Computed values

[r2SCAN] Ge2ZrTiO8 (space group P2), biaxially strained by +0.75% in the (001) plane: lattice constant a = 5.409 Å, lattice constant b = 5.428 Å, lattice constant c = 5.490 Å, density = 4.876 g/cm³, mean distance to the nearest neighbour = 1.919 Å, shortest distance from Ge to its first shell of neighbours = 1.878 Å